Computed values

Within r²SCAN shifted to the HSE06 gap, KFeInH₆ (P312) is found to have a long-wavelength refractive index of 1.96, an electronic contribution to the dielectric constant of 3.84, an index of refraction at 589 nm of 2.03, a static electronic birefringence of 0.247, a 589 nm birefringence of 0.297 and a Vd of 18. Ba3Ti2O7 (I4/mmm) was studied in r²SCAN shifted to the HSE06 gap, where its long-wavelength refractive index equals 2.18, its electronic contribution to the dielectric constant equals 4.76, its index of refraction at 589 nm equals 2.26, its static electronic birefringence equals 0.041, its 589 nm birefringence equals 0.043 and its Vd equals 20. Within r²SCAN shifted to the HSE06 gap, Li4Ca3Mn2N6 (C2/m) is found to have a long-wavelength refractive index of 2.97, an electronic contribution to the dielectric constant of 8.80, an index of refraction at 589 nm of 2.69, a static electronic birefringence of 0.945, a 589 nm birefringence of 0.915 and a direct absorption onset at α = 1 μm⁻¹ of 1.31 eV. LiIn2TiCl6 (P-1) was studied in r²SCAN+U shifted to the HSE06 gap, where its long-wavelength refractive index equals 2.02, its electronic contribution to the dielectric constant equals 4.07, its index of refraction at 589 nm equals 2.09, its static electronic birefringence equals 0.044, its 589 nm birefringence equals 0.054 and its direct absorption onset at α = 1 μm⁻¹ equals 3.32 eV. Within r²SCAN+U shifted to the HSE06 gap, Rb₄CaMn₃F₁₂ (Im-3m) is found to have a long-wavelength refractive index of 1.49, an electronic contribution to the dielectric constant of 2.21, an index of refraction at 589 nm of 1.50, a Vd of 83, a direct absorption onset at α = 1 μm⁻¹ of 6.70 eV and a theoretical absorption onset relative to the band gap of 1.35 eV. RbLiCu₂Cl₄ (I222) was studied in r²SCAN+rVV10 shifted to the HSE06 gap, where its long-wavelength refractive index equals 1.73, its electronic contribution to the dielectric constant equals 3.01, its index of refraction at 589 nm equals 1.77, its static electronic birefringence equals 0.018, its 589 nm birefringence equals 0.017 and its Vd equals 31. Within r²SCAN+U shifted to the HSE06 gap, BaCuNiF₇ (C2) is found to have a long-wavelength refractive index of 1.79, an electronic contribution to the dielectric constant of 3.20, an index of refraction at 589 nm of 2.00, a static electronic birefringence of 0.088, a 589 nm birefringence of 0.493 and a direct absorption onset at α = 1 μm⁻¹ of 1.95 eV. MgAl3SiO6(BO3) (Pnma) was studied in r²SCAN shifted to the HSE06 gap, where its long-wavelength refractive index equals 1.58, its electronic contribution to the dielectric constant equals 2.48, its index of refraction at 589 nm equals 1.59, its static electronic birefringence equals 0.029, its 589 nm birefringence equals 0.030 and its Vd equals 84. Measurements on it find a size of the birefringence of 0.033 (grandidierite, at 589 nm). Within r²SCAN shifted to the HSE06 gap + spin-orbit coupling, CaPb(CO3)2 (R-3) is found to have a long-wavelength refractive index of 1.80, an electronic contribution to the dielectric constant of 3.25, an index of refraction at 589 nm of 1.84, a static electronic birefringence of 0.183, a 589 nm birefringence of 0.197 and a Vd of 31. Na3ScAs2Se6 (C2/m) was studied in r²SCAN shifted to the HSE06 gap, where its long-wavelength refractive index equals 3.22, its electronic contribution to the dielectric constant equals 10.3, its index of refraction at 589 nm equals 4.13, its static electronic birefringence equals 0.533, its 589 nm birefringence equals 1.302 and its direct absorption onset at α = 1 μm⁻¹ equals 2.34 eV. Within r²SCAN+rVV10 shifted to the HSE06 gap, K2NbCl6 (P4/mnc) is found to have a long-wavelength refractive index of 1.89, an electronic contribution to the dielectric constant of 3.56, an index of refraction at 589 nm of 1.68, a static electronic birefringence of 0.015, a 589 nm birefringence of 0.299 and a direct absorption onset at α = 1 μm⁻¹ of 1.69 eV. CsTl₂PaBr₈ (P2/m) was studied in r²SCAN+rVV10 shifted to the HSE06 gap, where its long-wavelength refractive index equals 1.96, its electronic contribution to the dielectric constant equals 3.85, its index of refraction at 589 nm equals 2.08, its static electronic birefringence equals 0.084, its 589 nm birefringence equals 0.132 and its direct absorption onset at α = 1 μm⁻¹ equals 2.49 eV. Within r²SCAN+rVV10 shifted to the HSE06 gap, Cs₂NpS₂Cl₂ (I4/mmm) is found to have a long-wavelength refractive index of 2.06, an electronic contribution to the dielectric constant of 4.25, an index of refraction at 589 nm of 2.05, a static electronic birefringence of 0.334, a 589 nm birefringence of 0.313 and a direct absorption onset at α = 1 μm⁻¹ of 1.75 eV. BePH (C2/m) was studied in r²SCAN+rVV10 shifted to the HSE06 gap, where its long-wavelength refractive index equals 2.47, its electronic contribution to the dielectric constant equals 6.12, its index of refraction at 589 nm equals 2.69, its static electronic birefringence equals 0.219, its 589 nm birefringence equals 0.373 and its direct absorption onset at α = 1 μm⁻¹ equals 2.34 eV. RbAg₃SeS (C2/m) was studied in r²SCAN shifted to the HSE06 gap, where its long-wavelength refractive index equals 2.65, its electronic contribution to the dielectric constant equals 7.03, its index of refraction at 589 nm equals 2.77, its static electronic birefringence equals 0.143, its 589 nm birefringence equals 0.147 and its direct absorption onset at α = 1 μm⁻¹ equals 0.97 eV. Within r²SCAN+rVV10 shifted to the HSE06 gap, Tm(NO3)3 (P21/c) is found to have a long-wavelength refractive index of 1.70, an electronic contribution to the dielectric constant of 2.90, an index of refraction at 589 nm of 1.73, a static electronic birefringence of 0.126, a 589 nm birefringence of 0.135 and a Vd of 39. Within r²SCAN+rVV10 shifted to the HSE06 gap, K2BaCaSb2 (Pmc21) is found to have a long-wavelength refractive index of 2.65, an electronic contribution to the dielectric constant of 7.00, an index of refraction at 589 nm of 3.36, a static electronic birefringence of 0.061, a 589 nm birefringence of 0.140 and a direct absorption onset at α = 1 μm⁻¹ of 1.85 eV. Y₂ScIn₃Se₆ (C2/m) was studied in r²SCAN+rVV10 shifted to the HSE06 gap, where its long-wavelength refractive index equals 3.00, its electronic contribution to the dielectric constant equals 8.97, its index of refraction at 589 nm equals 3.60, its static electronic birefringence equals 0.227, its 589 nm birefringence equals 0.541 and its direct absorption onset at α = 1 μm⁻¹ equals 2.00 eV. LiY(CO₃)₂ (C2/c) was studied in r²SCAN shifted to the HSE06 gap, where its long-wavelength refractive index equals 1.71, its electronic contribution to the dielectric constant equals 2.92, its index of refraction at 589 nm equals 1.73, its static electronic birefringence equals 0.157, its 589 nm birefringence equals 0.163 and its Vd equals 60. Within r²SCAN+U shifted to the HSE06 gap, perovskite RbUO₃ is found to have a long-wavelength refractive index of 2.03, an electronic contribution to the dielectric constant of 4.13, an index of refraction at 589 nm of 2.08, a Vd of 28, a direct absorption onset at α = 1 μm⁻¹ of 4.86 eV and a theoretical absorption onset relative to the band gap of 1.13 eV. Within r²SCAN+rVV10 shifted to the HSE06 gap, C₁₄H₁₁ClO₂ (P-1) is found to have a long-wavelength refractive index of 1.85, an electronic contribution to the dielectric constant of 3.42, an index of refraction at 589 nm of 1.93, a static electronic birefringence of 0.434, a 589 nm birefringence of 0.539 and a Vd of 13. KLiCd₃O₄ (Cm) was studied in r²SCAN shifted to the HSE06 gap, where its long-wavelength refractive index equals 2.01, its electronic contribution to the dielectric constant equals 4.04, its index of refraction at 589 nm equals 2.30, its static electronic birefringence equals 0.067, its 589 nm birefringence equals 0.106 and its direct absorption onset at α = 1 μm⁻¹ equals 2.07 eV. Within r²SCAN shifted to the HSE06 gap, ilmenite-type ZnTiO3 (R-3) is found to have a long-wavelength refractive index of 2.20, an electronic contribution to the dielectric constant of 4.83, an index of refraction at 589 nm of 2.26, a static electronic birefringence of 0.148, a 589 nm birefringence of 0.163 and a Vd of 26. Within r²SCAN+U shifted to the HSE06 gap, Mn₄SnO₈ (C2/m) is found to have a long-wavelength refractive index of 2.08, an electronic contribution to the dielectric constant of 4.32, an index of refraction at 589 nm of 2.17, a static electronic birefringence of 0.278, a 589 nm birefringence of 0.333 and a Vd of 14.